DFT results

Formula, Symmetry, System, measured, Theory, Remark, Result
CuZn2InO4, P-3m1, (10-10) surface, -, r²SCAN, -, VBM depth below vacuum 4.69 eV
In2SnO5, Cmcm, (100) surface, -, r²SCAN, -, surface energy γ 0.92 J/m^2
AgNi2O4, P2/m, (10-1) surface, -, r²SCAN, -, surface energy γ 0.68 J/m^2
Li4Ca2MgSi2N6, "C2/m, No. 12", -, -, r²SCAN, -, modulus of rigidity 90 GPa; E 212 GPa
zinc-blende RuC, -, -, -, r2SCAN+rVV10, -, volumetric mass density 8.12 g cm⁻³; ΔE vs. competing phases 381 meV/atom; cohesive energy 6.82 eV per atom
GeVO4, "I41md, No. 109", -, -, r2SCAN+U, -, mean atomic volume 9.6 Å^3/atom
Zr3Fe5Al, "P63/mmc, No. 194", -, -, r²SCAN, the magnetic order is undecided, total magnetic moment per atom 0.41 μB/atom
Pt2Ga3, "P-3m1, No. 164", (01-14) slab, -, r²SCAN, -, WF 4.61 eV
Ir3PtGaGe3, "Pm, No. 6", -, -, r²SCAN, -, modulus of rigidity 61 GPa; E 162 GPa
Ga8Al7Ge2SiAs14, "Fmm2, No. 42", (111) slab, -, r²SCAN, -, r²SCAN adsorption energy E_ads of molecularly adsorbed NH3 -1.65 eV
Co3Si, "P63/mmc, No. 194", -, -, r²SCAN, -, B0 216 GPa
CaAl2C2, "P-3m1, No. 164", -, -, HSE, -, calculated direct band gap 2.76 eV
Ti6Ru6OsAl, C2/m, -, -, r²SCAN, -, calculated bandgap 0.00 eV
UB2C, R-3m, dilute Cu solute, -, r²SCAN, -, E_sol(Cu) 2.46 eV; enthalpy of dissolution per Cu atom at saturation 2.46 eV; Cu-induced volume change per dopant atom 10.6 Å^3; excess of the dissolution enthalpy at saturation over its element-referenced value 0.00 eV
LaPt, Pnma, -, "LaPt (Cmcm): formation enthalpy = -199 kJ/mol (298 K, high temperature calorimetry)", r²SCAN, -, formation energy -1.28 eV per atom
CdAs2O6, "P-31m, No. 162", (10-12) slab, -, r²SCAN, -, VBM depth below vacuum 7.63 eV
Sr3WO6, "R-3, No. 148", -, -, r2SCANh, -, total magnetic moment per atom 0.00 μB/atom
Ti2FeCo3GaGe, "Cmme, No. 67", -, -, r²SCAN, -, volumetric mass density 7.98 g cm⁻³; ΔE vs. competing phases 45 meV/atom; cohesive energy 4.81 eV per atom; DOS at EF 0.26 per eV per atom
Mg2Ni21B6, Fm-3m, -, -, r²SCAN, -, modulus of rigidity 96 GPa; E 251 GPa
KCa14B5N15, "P4/m, No. 83", -, -, r²SCAN, -, B0 83 GPa
BaPd2Sn, Pnma, (001) surface, -, r²SCAN, -, WF 3.50 eV
AlMo(PO4)3, "R-3, No. 148", -, -, r²SCAN, -, mean atomic volume 12.9 Å^3/atom
HgIn4As4Se, "R3m, No. 160", (0001) slab, -, r2SCAN+rVV10, -, surface energy γ 0.66 J/m^2
LuZr2As3, "Fmmm, No. 69", -, -, r²SCAN, -, modulus of rigidity 66 GPa; E 166 GPa